DFT results

SevenNet-0 (machine-learned potential) predicts that MgSc5Ni4 in #123 has a volume of 17.4 Å^3/atom.
HSEsol gives the (100) surface plane of NaAgF2 in #12 (5.4 Å thick layer) a theoretical band-gap energy of 3.79 eV.
DFT-HSE06 gives gold at the silver position (site 2 of 3) in Ag5Cu3 in #123 (1 out of 20) an electronic density of states near the Fermi level (within about 0.4 eV) of 0.244 states/eV per atom.
DFT-r2SCAN gives molybdenum at the gallium position in chalcopyrite CuGaSe2 (12.5% Mo-doped) a M_tot per cell of 1 μB and a largest atomic spin magnetic moment of 0.833 μB.
DFT-r2SCAN gives a (110) thin film of MnFe3PtPd (approximately 8 Å thick, indexed in the ordered unit cell, with Cr on the outermost Mn sites) (remark: doubtful) a workfunction of 4.82 eV.
DFT-r2SCAN gives germanium at the chromium position in Tl2Cr2PbO8 in #166 (1 out of 4) a substitution energy E_sub of 4.53 eV.
DFT-PBEsol predicts that gallium at the germanium position (site 3 of 3) in Ge3Si in #26 (1 out of 24) has a substitution energy E_sub of 0.27 eV.
HSE12s predicts that the (10-10) surface of Pd6Ge2S in P-62m (12.0 Å film) has a theoretical band-gap energy of 0.00 eV.